{"formula": "V2SiO5", "sg": "Fddd", "case": "temperature: 600", "xc": "HSE", "share of the heat-carrying phonons' scattering that is by four-phonon collisions at 600 K by the Boltzmann equation in HSE06 [%]": 10.2, "free path beyond which half of the heat is carried at 600 K by the Boltzmann equation in HSE06 [nm]": 9.0}
{"formula": "MgCrP2O7", "sg": "P-1", "case": "temperature: 600", "xc": "HSE", "share of the heat-carrying phonons' scattering that is by four-phonon collisions at 600 K by the Boltzmann equation in HSE06 [%]": 25.2, "free path beyond which half of the heat is carried at 600 K by the Boltzmann equation in HSE06 [nm]": 8.9}